DFT results

Q: What does r2SCAN meta-GGA give for PdAu$_{4}$Zn$_{3}$ (space group I4/mmm, no. 139)?
A: The Pd 4d PDOS at E$_{F}$ (states/eV/Pd atom) is 0.17, the Au 5d PDOS at E$_{F}$ (states/eV/Au atom) is 0.080 and the Zn 3d PDOS at E$_{F}$ (states/eV/Zn atom) is 0.005.